DFT results

Li2MnN2 [I-42d]; DFT (r2SCAN); enthalpy of formation: -0.58 eV per atom
AcPdSSe$_2$Y [Cmcm, no. 63]; DFT (r2SCAN); enthalpy of formation: -1.97 eV per atom
Bi$_2$OSr$_4$ [I4/mmm, no. 139]; hybrid DFT (HSE06); enthalpy of formation: -1.60 eV per atom
C15 TiCo2 [Fd-3m]; DFT (r2SCAN); enthalpy of formation: -0.22 eV per atom
C$_4$Cl$_7$N$_3$ [P3, no. 143]; r2SCAN+D4; enthalpy of formation: -0.09 eV per atom
Al$_4$Cu$_3$Rh [Im$\bar{3}$m, no. 229]; DFT (r2SCAN); enthalpy of formation: -0.47 eV per atom
Cl$_4$KTl [I4$_1$/a, no. 88]; r2SCAN+rVV10; enthalpy of formation: -1.42 eV per atom
Cr$_5$F$_{13}$ [C2/m, no. 12]; r2SCAN+U; enthalpy of formation: -2.89 eV per atom
AlCsO$_6$Ti$_2$ [P$\bar{1}$, no. 2]; r2SCAN+rVV10; enthalpy of formation: -3.21 eV per atom
CsGeF5 [R-3c]; DFT (PBE); enthalpy of formation: -2.63 eV per atom
MnO (manganese monoxide) [I$\bar{4}$m2, no. 119]; r2SCAN+rVV10; enthalpy of formation: -1.94 eV per atom [observed: MnO (cubic, Fm-3m): formation enthalpy = -2 eV/atom (298 K)]
Li5YbMgBi3 [I4mm]; DFT (r2SCAN); enthalpy of formation: -0.64 eV per atom
RbAuTe [Pmma]; r2SCAN+rVV10; enthalpy of formation: -0.75 eV per atom
La3Au3PbSn2 [P63mc]; DFT (r2SCAN); enthalpy of formation: -0.91 eV per atom
FeRuO3F2 [Cc]; DFT (r2SCAN); enthalpy of formation: -1.68 eV per atom
As$_4$F$_2$O$_9$ [I4/m, no. 87]; r2SCAN+rVV10; enthalpy of formation: -1.41 eV per atom
Mn$_3$O$_6$Y [Pban, no. 50]; DFT (r2SCAN); enthalpy of formation: -2.51 eV per atom
Bi$_2$CoLa$_6$ [P2$_1$/c, no. 14]; DFT (r2SCAN); enthalpy of formation: -0.59 eV per atom
Sr2CaTeO6 [Fm-3m]; r2SCANh; enthalpy of formation: -2.57 eV per atom
AsCLa$_2$ [I$\bar{4}$2d, no. 122]; DFT (r2SCAN); enthalpy of formation: -1.04 eV per atom
CsNa4Pt [I4/mcm]; DFT (r2SCAN); enthalpy of formation: -0.03 eV per atom
NaCl (table salt) [P4$_2$/mnm, no. 136]; DFT (r2SCAN); enthalpy of formation: -1.98 eV per atom [observed: NaCl (halite, Fm-3m): formation enthalpy = -411.15 kJ/mol (298 K)]
Ga$_5$GdPt$_2$ [Immm, no. 71]; DFT (r2SCAN); enthalpy of formation: -0.69 eV per atom
BaPd2As2 [C2/m]; DFT (r2SCAN); enthalpy of formation: -0.83 eV per atom